Crystal  Symmetry  System  Method  Average bond length from Cd to its 12 closest atoms [Å]
CdCo2CuFe2GaNi  Pmm2  3 + 3 superlattice  DFT (PBEsol)  2.627